DFT results

r2SCAN meta-GGA predicts that a neutral oxygen vacancy defect in AgFeC2O6 (R-3, no. 148) (30-atom supercell) (remark: not the ground state) has a total spin moment per cell of 13 μB and a maximum atom-resolved spin moment of 3.581 μB. DFT (PBE) predicts that F substituting for O in Li2CuO2 (Immm) (10% F) (remark: doubtful) has a total spin moment per cell of 4 μB and a maximum atom-resolved spin moment of 0.541 μB. r2SCAN+D3(BJ) gives a neutral potassium vacancy defect in cubic perovskite potassium trifluorozincate (35-atom supercell) (remark: doubtful) a total spin moment per cell of 1 μB. DFT (PBE) gives substitutional zinc on the aluminum site in ScGaAlInO6 (R3, no. 146) (1/4 substitution) a total spin moment per cell of 1 μB and a maximum atom-resolved spin moment of 0.144 μB. DFT (PBEsol) predicts that a neutral oxygen vacancy defect in anatase (titania) (30-atom supercell) (remark: doubtful) has a total spin moment per cell of 0.381 μB and a maximum atom-resolved spin moment of 0.040 μB. DFT (PBEsol) predicts that substitutional arsenic on the sulfur site in calcium sulphide (R-3m, no. 166) (doped at 1 in 16, biaxially strained by +1.2% in the (111) plane) has a total spin moment per cell of 1 μB and a maximum atom-resolved spin moment of 0.526 μB. DFT (PBE) predicts that substitutional chlorine on the sulfur site in Li2SrGeS4 (I-42m, no. 121) (+0.8% equibiaxial strain parallel to (001), Cl doping level 6.25%) has a total spin moment per cell of 0.993 μB and a maximum atom-resolved spin moment of 0.256 μB. DFT-LDA predicts that a neutral arsenic vacancy defect in GaBAsSb (R3m, no. 160) (28-atom supercell) (remark: doubtful) has a total spin moment per cell of 0.425 μB and a maximum atom-resolved spin moment of 0.050 μB. vdW-DF gives C substituting for N (site 3 of 3) in YSc4N5 (R-3m) (6.67% C) (remark: doubtful) a total spin moment per cell of 0.000 μB and a maximum atom-resolved spin moment of 0.000 μB. DFT (PBEsol) gives a neutral aluminum vacancy defect (next to 1 As and 3 Sb) in Al2Ga2AsPSb2 (Pm, no. 6) (32-atom supercell) (remark: doubtful) a total spin moment per cell of 0.140 μB and a maximum atom-resolved spin moment of 0.023 μB. DFT-LDA predicts that substitutional nitrogen on the oxygen site (site 2 of 4) in GeSi3O8 (C2, no. 5) (N doping level: 6.25%) has a total spin moment per cell of 1 μB and a maximum atom-resolved spin moment of 0.300 μB. DFT (PBEsol) predicts that a neutral Si vacancy in SnSiO4 (Cmmm) (24-atom cell) has a total spin moment per cell of 3.969 μB and a maximum atom-resolved spin moment of 0.488 μB.